{"formula": "TiSbS2", "sg": "R-3m, No. 166", "xc": "DFT-r2SCAN", "ΔE_f [eV atom⁻¹]": -1.02}
{"formula": "Cu5Cr2O10", "sg": "P-1, No. 2", "xc": "r2SCAN+U", "ΔE_f [eV atom⁻¹]": -1.18}
{"formula": "Pd2NiGa", "sg": "Fmmm, No. 69", "xc": "DFT-r2SCAN", "ΔE_f [eV atom⁻¹]": -0.39}
{"formula": "K3SmAc2Te6", "sg": "C2/m, No. 12", "xc": "r2SCAN+rVV10", "ΔE_f [eV atom⁻¹]": -1.72}
{"formula": "Sc2OCl2", "sg": "C2/m, No. 12", "xc": "r2SCAN+rVV10", "ΔE_f [eV atom⁻¹]": -2.69}
{"formula": "CaPdZn11", "sg": "C2/m, No. 12", "xc": "DFT-r2SCAN", "ΔE_f [eV atom⁻¹]": -0.24}
{"formula": "Na2PdCr2O8", "sg": "P-1, No. 2", "xc": "DFT-r2SCAN", "ΔE_f [eV atom⁻¹]": -1.74}
{"formula": "C19H13N3", "sg": "P-1", "xc": "r2SCAN+rVV10", "ΔE_f [eV atom⁻¹]": 0.16}
{"formula": "Pt2ZrIn", "sg": "P63/mmc", "xc": "DFT-r2SCAN", "ΔE_f [eV atom⁻¹]": -0.96}
{"formula": "Sc3Ni2Zn4", "sg": "C2/m", "xc": "DFT-r2SCAN", "ΔE_f [eV atom⁻¹]": -0.40}
{"formula": "NaCo2CrF8", "sg": "Cmmm, No. 65", "xc": "r2SCAN+U", "ΔE_f [eV atom⁻¹]": -2.69}
{"formula": "RbNa2CrH6", "sg": "Pnnm, No. 58", "xc": "DFT-r2SCAN", "ΔE_f [eV atom⁻¹]": -0.24}